Calculated properties

clean Ir(111), surface Ir atom (bonded to 9 Ir, and to Cl of the adsorbate; level with the adsorbate-free surface's top heavy atom; one of 6 alike) beside the adsorbed product of the step WCl4* → WCl3* + Cl* (earlier: WCl5 dissociates at its bond to Cl), 0.98 nm⁻² coverage by r2SCAN+rVV10 (remark: the product may have lower forms) => shortest bond length Ir-Ir 2.62 Å, longest bond length Ir-Ir 2.80 Å, bond length Ir-Cl (to the adsorbate) 2.53 Å